| formula | case | theory | remark | height of the +2/+1 charge-state transition level above the valence band maximum of monoclinic HfO₂ [eV] |
|---|---|---|---|---|
| O-deficient site (V_O) with 2 F added, close to the monoclinic HfO₂(001)/a-SiO₂ interface | 0.7 Å into the monoclinic HfO2 from interface 1 | r2SCAN | one site in one model; a metastable level in HSE06; includes a wider rearrangement of the stack; involves a charge at which the stack's own anions bond to each other; the same calculation in HSE06 missed its lab check | 0.36 |